DFT results

Within HSE06, Sr6In2GaSi3 (C2) is found to have a computed energy band gap of 0.00 eV.
orthorhombic SiSe2 was studied in PBEsol+D3(BJ), where its computed energy band gap equals 1.61 eV. As measured, SiSe2 (phase not stated) has a band gap of 2.4 eV.
MgYCu2 (Fm-3m) was studied in PBEsol, where its computed energy band gap equals 0.00 eV.
Pb2GeSi (P3m1) was studied in PBEsol, where its computed energy band gap equals 0.00 eV.
Within HSE06, Ti2MoC (C2/m) (on the lattice of Ti2NbC) is found to have a computed energy band gap of 0.00 eV.
Within HSEsol, Al2BAs3 (P3m1) (-0.5% uniaxial strain along [0001]) is found to have a computed energy band gap of 1.17 eV.
TeSe2 (R-3m) (+1% axial strain in the [1-100] direction) was studied in r2SCANh (remark: doubtful), where its computed energy band gap equals 0.47 eV.
CsZnAs (P-6m2) was studied in PBEsol, where its computed energy band gap equals 0.34 eV.
ordered Sn0.4Ge0.6S0.4Se0.6 (R3m) was studied in r²SCAN (remark: doubtful: the gap is so narrow that the bands may be crossed or inverted), where its computed energy band gap equals 0.10 eV.
calcite CaCO3 was studied in r2SCAN+rVV10, where its computed energy band gap equals 5.71 eV.
Within evGW0@r2SCAN, bismuthinite (Bi2S3) (biaxially strained by +1.5% in the (100) plane) is found to have a computed energy band gap of 1.92 eV. When unstrained Bi2S3 (Pnma) is measured, the band gap is 1.3 eV (direct).
Within HSE06, LuAlO3 (R3c) is found to have a computed energy band gap of 7.03 eV.
HfZr4Ga (P4/mmm) was studied in HISS+SOC, where its computed energy band gap equals 0.00 eV.
Within PBEsol, TiVRu2N2 (Imm2) is found to have a computed energy band gap of 0.00 eV.
Within PBEsol, ordered PbS0.8Se0.2 (C2/m) is found to have a computed energy band gap of 0.19 eV.
Ti2S (P63/mmc) (on the lattice of Zr2S) was studied in HSEsol, where its computed energy band gap equals 0.00 eV. When unstrained Ti2S (Pnnm) is measured, the band gap is 0 eV (metallic, no gap).